hybrid DFT (HSE06) predicts that CuCd2InS4 (space group I-42m) has a formation energy of -0.70 eV atom⁻¹.
hybrid DFT (HSE06) predicts that Na3SrMnN3 (space group R-3) has a calculated minimum direct band gap of 2.21 eV.
DFT (r2SCAN) predicts that ThCu4Ba2O8 (space group Cmmm) has a net magnetic moment μ of 0.00 μB/atom.
hybrid DFT (HSE06) predicts that perovskite NaSbO3 (space group Pnma) has a calculated band-gap energy of 3.12 eV. Experimentally, NaSbO3 (ilmenite, R-3) has a band gap of 3.6 eV.
hybrid DFT (HSE06) predicts that ZnMg2Se2S (space group Cmc21) has a calculated band-gap energy of 3.54 eV.
DFT (r2SCAN) gives a (001)-oriented surface of ericlaxmanite (Cu4O9As2) (slab: large) a meta-GGA (r2SCAN) adsorption energy for *H of -1.27 eV.
r²SCAN+rVV10 predicts that 2H-tantalum diselenide has a ρ_calc of 8.35 g/cm^3 and an E_compound − E_competing phases of -72 meV per atom. Experiment gives TaSe2 (P63/mmc) a density of 8.669 g/cm³ (2H).
r²SCAN+rVV10 predicts that Si3As4 (space group P-43m) has a G-modulus of 47 GPa and a Young's modulus E of 115 GPa.
RPBE gives the GaCuY(101) surface (space group Pnma) an E_ads of CO (RPBE) of -1.18 eV.
DFT (r2SCAN) gives Ga5Co4Fe (space group P4/mmm) a compression modulus of 161 GPa.
hybrid DFT (HSE06) predicts that AlGa7Sb8 (space group F-43m) has a calculated band-gap energy of 0.93 eV.
DFT (r2SCAN) gives Mo3Ge (space group P42/nbc) a formation energy of 0.01 eV atom⁻¹. In the lab, Mo3Ge (Pm-3n) shows a formation enthalpy of -21 kJ/mol.
r²SCAN+rVV10 predicts that the (100) surface of ScSb (space group Pm-3m) has a surface formation energy of 1.34 J m-2.
r²SCAN+rVV10 predicts that Sn15FeTe16 (space group Fmm2) has a ρ_calc of 6.46 g/cm^3, an E_compound − E_competing phases of 29 meV per atom, a cohesion energy of 3.27 eV atom⁻¹ and a density of states at the Fermi level of 0.00 per eV per atom.
r²SCAN+rVV10 gives Sc5Ge4 (space group Pnma) a formation energy of -0.95 eV atom⁻¹.
rev-vdW-DF2 predicts that TmHI2 (space group P63/mmc) (remark: 4f levels left out) has a calculated band-gap energy of 2.79 eV.